DFT results

unsupported 10-cation-layer (101) slab cleaved from ferroelectric o-HfO2 (Pca21), polar axis [001], no adsorbates / one-shot HSE06 on r²SCAN+rVV10 orbitals and geometries (remark: not checked against measurements; it may have no barrier to the lower form; only metastable; the k-mesh can miss a band edge) / depth of the conduction band minimum below the vacuum level of the positive polar face: 1.61 eV
free-standing fluorite-type CeO2 (Fm-3m) nanosheet with (110) faces and 8 cation layers, under +2% biaxial strain, clean surfaces / one-shot HSE06 on r²SCAN+rVV10 orbitals and geometries (remark: not checked against measurements; one-shot gaps come out too wide in this compound; the k-mesh can miss a band edge) / Eea relative to the bulk conduction-band edge (mean of both sides): 1.70 eV
unsupported 8-cation-layer (011) slab cleaved from ferroelectric o-Hf0.5Zr0.5O2 (Pca21), spontaneous polarization along c, Hf/Zr/Hf/Zr plane sequence, 4 H2O/37 Å² adsorbed on each face, 1 H⁺/37 Å² shifted from the + face to the − face / r²SCAN+rVV10 (remark: not checked against measurements; some molecules are loosely bound and turn easily; sensitive to the arrangement of H; the k-mesh can miss a band edge) / electron affinity χ of the positively poled surface, referenced to the bulk conduction band minimum: 1.97 eV / electron affinity from the bulk CBM at the negative polar surface: 1.79 eV
free-standing TiO2 in the rutile structure (P42/mnm, (110) slab, thickness = 6 cation layers), (2×1) surface supercell, unpassivated, 1 Ca_Ti + 1 V_O per 38 Å², dopants in the top cation layer / one-shot HSE06 on r²SCAN+rVV10 orbitals and geometries (remark: not checked against measurements; one-shot gaps come out too wide in this compound; the k-mesh can miss a band edge) / electron affinity of the surface near the dopants: 3.40 eV / electron affinity χ on the far side of the film: 4.42 eV / computed energy band gap (counting any surface states): 3.90 eV
free-standing TiO2 in the rutile structure (P42/mnm, (001) slab, thickness = 10 cation layers), 2×2 cell, 4 × (O → 2 F) on each face, 84 Å² cell / one-shot HSE06 on r²SCAN+rVV10 orbitals and geometries (remark: not checked against measurements; one-shot gaps come out too wide in this compound; the k-mesh can miss a band edge) / average electron affinity (EA) of the top and bottom surfaces: 5.35 eV / computed energy band gap (counting any surface states): 4.09 eV
freestanding (0001)-oriented film of wurtzite GaN (P63mc, 3 cation layers thick), 2×2 cell, adsorbates: OH⁻ (positive face) and H⁺ (negative face), coverage 3 per 35 Å² on each face / r²SCAN+rVV10 (remark: not checked against measurements; sensitive to the arrangement of H; the k-mesh can miss a band edge) / electron affinity χ of the positively poled surface, referenced to the bulk conduction band minimum: 2.66 eV